According to CCSD(T)//PBE0-D3(BJ), the gas-phase reaction B(GeH3)Cl2 → BCl2 + GeH3 (remark: not checked against measurements) has a bond dissociation enthalpy (BDE) at 298 K of 338.8 kJ/mol.
At the r²SCAN-D4//PBE0-D3(BJ) level, the gas-phase reaction BH2(NMe2) → BH2 + NMe2 (remark: not checked against measurements) shows a bond dissociation enthalpy (BDE) at 298 K of 523.4 kJ/mol.
According to PBE0-D3(BJ), the gas-phase reaction CH2Cl2 → CHCl2 + H has a bond dissociation enthalpy (BDE) at 298 K of 382.1 kJ/mol and a reaction entropy at 298 K and 1 bar of 121 J/(mol K).
According to ωB97M-V//PBE0-D3(BJ), the gas-phase reaction SiEt3 → SiEt2 + Et has a bond dissociation enthalpy (BDE) at 298 K of 237.8 kJ/mol, a ΔG (298 K, 1 bar) of 182 kJ/mol, a ΔG (500 K, 1 bar) of 143 kJ/mol and a ΔG (700 K, 1 bar) of 105 kJ/mol.
According to r²SCAN-D4//PBE0-D3(BJ), the gas-phase reaction YCl3(CO) → YCl3 + CO (remark: not checked against measurements) has a bond dissociation enthalpy (BDE) at 298 K of 61.0 kJ/mol.
According to PBE0-D3(BJ), the gas-phase reaction WCl3(OiPr)3 → WCl3(OiPr)2 + OiPr (remark: not checked against measurements) has a bond dissociation enthalpy (BDE) at 298 K of 287.7 kJ/mol and a reaction entropy at 298 K and 1 bar of 207 J/(mol K).
According to PBE0-D3(BJ), the gas-phase reaction NbF4(NCO) → NbF4 + NCO (remark: not checked against measurements) has a bond dissociation enthalpy (BDE) at 298 K of 371.0 kJ/mol and a reaction entropy at 298 K and 1 bar of 167 J/(mol K).
According to ωB97M-V//PBE0-D3(BJ), the gas-phase reaction TeCl → Te + Cl (remark: spin-orbit coupling is treated only roughly) has a bond dissociation enthalpy (BDE) at 298 K of 262.6 kJ/mol, a ΔG (298 K, 1 bar) of 234 kJ/mol, a ΔG (500 K, 1 bar) of 215 kJ/mol and a ΔG (700 K, 1 bar) of 195 kJ/mol.
According to PBE0-D3(BJ), the gas-phase reaction GaH3(C2H4) → GaH3 + C2H4 (remark: this method missed its lab check; a ligand is only loosely held) has a bond dissociation enthalpy (BDE) at 298 K of 39.5 kJ/mol and a reaction entropy at 298 K and 1 bar of 117 J/(mol K).
At the r²SCAN-D4//PBE0-D3(BJ) level, the gas-phase reaction CuCp(CNMe) → CuCp + CNMe (CNMe: methyl isocyanide) (remark: this method missed its lab check) shows a bond dissociation enthalpy (BDE) at 298 K of 265.4 kJ/mol.
According to r²SCAN-D4//PBE0-D3(BJ), the gas-phase reaction HfCp2(OH)2 → HfCp2(OH) + OH (remark: not checked against measurements) has a bond dissociation enthalpy (BDE) at 298 K of 458.5 kJ/mol.
According to ωB97M-V//PBE0-D3(BJ), the gas-phase reaction ReO3(NH2) → ReO3 + NH2 (remark: not checked against measurements) has a bond dissociation enthalpy (BDE) at 298 K of 378.0 kJ/mol, a ΔG (298 K, 1 bar) of 332 kJ/mol, a ΔG (500 K, 1 bar) of 300 kJ/mol and a ΔG (700 K, 1 bar) of 270 kJ/mol.
According to CCSD(T)//PBE0-D3(BJ), the gas-phase reaction Ga(triaz) → Ga + triaz (triaz: 1,3-diisopropyltriazenido) (remark: not checked against measurements; the program warned about an electronic state) has a bond dissociation enthalpy (BDE) at 298 K of 365.1 kJ/mol.
At the r²SCAN-D4//PBE0-D3(BJ) level, the gas-phase reaction AsMe2(NEtMe) → AsMe2 + NEtMe (remark: not checked against measurements) shows a bond dissociation enthalpy (BDE) at 298 K of 209.8 kJ/mol.
At the r²SCAN-D4//PBE0-D3(BJ) level, the gas-phase reaction ZnH(SMe) → ZnH + SMe (remark: not checked against measurements) shows a bond dissociation enthalpy (BDE) at 298 K of 318.5 kJ/mol.
At the ωB97M(2)//PBE0-D3(BJ) level, the gas-phase reaction SiF4(SMe2) → SiF4 + Me2S (remark: not checked against measurements; a ligand is only loosely held) shows a bond dissociation enthalpy (BDE) at 298 K of 12.1 kJ/mol.